Ba₃Nb₂O₇ (No. 139) by r²SCAN => density of states within about 0.4 eV of the Fermi level 0.248 states/eV per atom
La₂Ir (No. 164), neutral H at an interstitial site (Hᵢ), periodic cell with 27 atoms by HSE06 => density of states within about 0.4 eV of the Fermi level 0.607 states/eV per atom